First-principles data

TPSS run on orthorhombic tridymite (SiO2) (C2221), (110) surface, 13.2 Å film (remark: doubtful: it includes the strain energy of another functional's geometry) finished: surface energy = 1.83 J/m2; vs measured: SiO2 (amorphous): mean surface energy 0.27 J/m² (surface enthalpy)
PBE run on C54 TiSi2(001) slab (No. 70), thickness t = 8.6 Å finished: surface energy = 1.92 J/m2
PBE run on Al3CuTi(11-20) slab (No. 156), thickness t = 4.2 Å (remark: doubtful: it includes the strain energy of another functional's geometry) finished: surface energy = 1.24 J/m2
WC run on Co2C(100) slab (No. 58), thickness t = 4.3 Å (remark: doubtful: it includes the strain energy of another functional's geometry) finished: surface energy = 2.83 J/m2
r2SCAN run on Ni2CoSi6(100) slab (No. 71), thickness t = 7.5 Å (remark: doubtful: it includes the strain energy of another functional's geometry) finished: surface energy = 1.53 J/m2
MACE-MPA-0 (machine-learned potential) run on Ba2N(11-20) slab (No. 166), thickness t = 3.9 Å finished: surface energy = 0.09 J/m2
PBE run on β-Si3N4(0001) slab, thickness t = 5.9 Å finished: surface energy = 2.58 J/m2; vs measured: Si3N4 (phase not stated): mean surface energy 1.8 J/m² (clean powder)
PET-MAD-S 1.6+D3(BJ) (machine-learned potential) run on rock-salt NaBr (Fm-3m), (001) surface, 14.8 Å film finished: surface energy = 0.27 J/m2; vs measured: surface energy 0.178 J/m² ((001) face, extrapolated to 0 K, cleavage or contact angle)
PBEsol run on Mn2YGeC(100) slab (No. 63), thickness t = 7.4 Å finished: surface energy = 2.21 J/m2
rSCAN run on MgHg2SeTe2(100) slab (No. 119), thickness t = 4.6 Å (remark: doubtful: it includes the strain energy of another functional's geometry) finished: surface energy = 0.19 J/m2
r2SCAN run on VSb2(101) slab (No. 140), thickness t = 6.3 Å (remark: doubtful: it includes the strain energy of another functional's geometry) finished: surface energy = 0.58 J/m2
PBEsol run on Na2LiTe3 (Cmcm), (100) surface, 14.1 Å film finished: surface energy = 0.30 J/m2
RPBE run on RuNiCo(010) slab (No. 44), thickness t = 8.8 Å (remark: doubtful: it includes the strain energy of another functional's geometry) finished: surface energy = 2.46 J/m2
MACE-MPA-0 (machine-learned potential) run on BaCuRuAs2 (I-4m2), (100) surface, 4.1 Å film finished: surface energy = 0.63 J/m2
LDA run on zinc-blende BiGa(110) slab, thickness t = 13.4 Å (remark: doubtful: it includes the strain energy of another functional's geometry) finished: surface energy = 0.53 J/m2
LDA run on rock-salt TiC (Fm-3m), (110) surface, 9.2 Å film (remark: doubtful: it includes the strain energy of another functional's geometry) finished: surface energy = 4.08 J/m2; vs measured: TiC (Fm-3m): mean surface energy 1.19 J/m² (polycrystal)
WC run on fcc Cu(001) slab, thickness t = 8.9 Å (remark: doubtful: it includes the strain energy of another functional's geometry) finished: surface energy = 1.80 J/m2; vs measured: Cu (Fm-3m): mean surface energy 1.7 J/m² (approximate, solid-vapour)
LDA run on MnFePdNi (Pmm2), (110) surface, 6.4 Å film (remark: doubtful: it includes the strain energy of another functional's geometry) finished: surface energy = 2.34 J/m2
r2SCAN run on Na3As-type Li3P(10-10) slab, thickness t = 14.6 Å (remark: doubtful: it includes the strain energy of another functional's geometry) finished: surface energy = 1.55 J/m2
PBE run on Nb4V2C3 (C2/m), (110) surface, 6.0 Å film finished: surface energy = 3.02 J/m2
LDA run on Pb2SSe (P4mm), (110) surface, 18.4 Å film (remark: doubtful: it includes the strain energy of another functional's geometry) finished: surface energy = 0.40 J/m2
PBE run on Al3Ga2As4Sb(11-20) slab (No. 160), thickness t = 8.3 Å finished: surface energy = 0.56 J/m2
PBE run on RhMo(11-20) slab (No. 187), thickness t = 4.1 Å (remark: doubtful: it includes the strain energy of another functional's geometry) finished: surface energy = 2.61 J/m2
SevenNet-0 (machine-learned potential) run on LiSbSe2(010) slab (No. 8), thickness t = 5.7 Å (remark: doubtful) finished: surface energy = 0.05 J/m2